Computed values

monoclinic HfO2, calcium–sulfur complex (Ca_{Hf}–S_{O}), charge -1, spin 1/2, on the O site with 3 Hf at a mean 2.08 Å, about C1 symmetry, nucleus: S with 2 O at 2.35 to 2.57 Å, 3 Hf at 2.43 to 2.75 Å and 1 Ca at 2.90 Å, part of the defect and with the most spin; DD-PBE0 on HSE06 geometries (remark: this charge is never the stable one); ³³S quadrupolar coupling constant C_Q -31.3 MHz; local spin population from Voronoi analysis 0.580 electrons
quartz (SiO2) (P3221), sulfur–oxygen complex (S_{O}–O_{i}), charge -1, spin 1/2, about C1 symmetry, nucleus: S with 1 Si at 2.09 Å and 1 O at 2.40 Å, part of the defect and with the most spin; DFT-HSE06 (remark: this charge is never the stable one); ³³S quadrupolar coupling constant C_Q -37.5 MHz; η_EFG 0.66; local spin population from Voronoi analysis 0.743 electrons; integrated s spin density inside the atomic PAW sphere 0.013 electrons; p-orbital spin population in the atom's PAW sphere 0.470 electrons; integrated d spin density inside the atomic PAW sphere 0.001 electrons
4H-SiC (P63mc), S on C's site next to S on C's site, 4H polytype, charge +1, spin 1/2, on the hexagonal site of C and the quasi-cubic site of C, about Cs symmetry, nucleus: S with 4 Si at 2.12 to 2.29 Å, part of the defect, 2.29 Å from the atom with the most spin; r2SCAN on HSE06 geometries; ³³S quadrupolar coupling constant C_Q 4.22 MHz; local spin population from Voronoi analysis 0.018 electrons
β-Ga2O3 (C2/m), sulfur-on-oxygen substitution (S_{O}), charge +3, spin 1/2, on the O site with 3 Ga at a mean 1.91 Å, about C1 symmetry, nucleus: S with 1 O at 1.58 Å and 2 Ga at 2.36 to 2.51 Å, part of the defect and with the most spin; DD-PBE0 on HSE06 geometries (remark: this charge is never the stable one); ³³S quadrupolar coupling constant C_Q 43.6 MHz; local spin population from Voronoi analysis 0.597 electrons